Simulation summary

Calculations on a neutral missing tellurium atom in Y$_{4}$GaTeSe$_{2}$ [#10] (simulation box of 32 atoms) with LDA yield an electronic density of states near the Fermi level (within about 0.4 eV) of 0.437 states/eV per atom.
With r2SCAN, we obtain for the (010) surface of CrRh2 [Cmcm] (13.7 Å film) an electronic density of states near the Fermi level (within about 0.2 eV) of 1.259 states/eV per atom.
With PBEsol, we obtain for TaNb$_{2}$ [#65] a minimum optical phonon frequency ω$_{min}$ at the Γ point (imaginary modes negative) of 98.04 cm-1.
With PBEsol, we obtain for a (10-10)-oriented hexagonal Cd3SSeTe surface [No. 186] (11.3 Å thick) a calculated direct band gap of 0.821 eV.
Calculations on the (100) surface of Pd2PtSn2 [Cmc21] (8.6 Å film) with HSE06 yield an electronic density of states near the Fermi level (within about 0.2 eV) of 0.390 states/eV per atom.
With HSE06, we obtain for an indium substitutional on tin in SnGe$_{7}$ [#12] (1 of 4 replaced) an electronic density of states near the Fermi level (within about 0.4 eV) of 0.122 states/eV per atom.
Calculations on a (1 0 1) slab of Zr$_{5}$Ga$_{3}$ [#140] (7.2 Å thick layer) with HSE06 yield a WF of 3.70 eV.
With r2SCAN, we obtain for a (0 1 0) slab of Sc$_{2}$MnRh$_{3}$ [#65] (19.7 Å thick layer) a net magnetization of 0.76 μ_B/atom.
Calculations on MnPdS$_{2}$ [#166] with PBEsol (remark: doubtful: it relaxed to a cell whose proportions differ from the given one's by over 8%; without LO-TO splitting) yield a highest optical phonon frequency at Γ of 442 cm-1.
With r²SCAN+rVV10, we obtain for the (100) surface of VNi3 [Pmmn] (6.1 Å film) a WF of 5.11 eV.
With r2SCAN, we obtain for a neutral missing cobalt atom (9-fold site) in Sc$_{3}$Co$_{2}$In$_{4}$ [#174] (simulation box of 27 atoms) a mean radial displacement of the defect's first coordination shell (positive outward) of -0.007 Å and a maximum atomic displacement in the host lattice of 0.083 Å.
Calculations on a sodium substitutional on germanium (site 2 of 3) in IrGe$_{4}$ [#152] (1 of 24 replaced) with PBEsol yield an electronic density of states near the Fermi level (within about 0.4 eV) of 0.302 states/eV per atom.
Calculations on a two-dimensional (2D) nanosheet of VTeSe$_{4}$ [#2] (1-layer) with r²SCAN+rVV10 (remark: doubtful: it includes the strain energy of another functional's geometry) yield a heat of formation of -0.26 eV atom⁻¹.
Calculations on a sheet of In2Ga2S3Se [Cm] (2 layers) with EV93 (remark: doubtful) yield an electron affinity χ of 3.81 eV.
Calculations on Hf$_{2}$Pd$_{2}$Te$_{7}$Cl [#164] (middle dopant–dopant configuration) with optB88-vdW yield an electronic density of states near the Fermi level (within about 0.4 eV) of 0.549 states/eV per atom.
With BEEF-vdW, we obtain for a gallium substitutional on iridium in tetragonal VIr (6.25% Ga doping) an electronic density of states near the Fermi level (within about 0.4 eV) of 0.981 states/eV per atom.